In2 La1 Rh2 in P4/nmm | r²SCAN | resistivity times mean free path along worst axis 31.5 ×10⁻¹⁶ Ω m²
Ba1 C4 Mg3 O12 in R32 | HSE | theoretical band gap 6.8 eV